First-principles data

With DFT (PBEsol), we obtain for trigonal PdNiCu2Sn4 (space group No. 164) a density of states within about 0.2 eV of the Fermi energy of 0.373 states/eV per atom.